Calculated properties

Pd₂Al₃ (space group P3̄m1)
functional: RPBE on rescaled r2SCAN geometries
bulk N(EF): 0.251 states/(eV atom)

HfN (space group Fm3̄m)
functional: PBEsol on rescaled r2SCAN geometries
bulk N(EF): 0.297 states/(eV atom)

Re (space group P6₃/mmc)
functional: PBEsol on rescaled r2SCAN geometries
bulk N(EF): 0.742 states/(eV atom)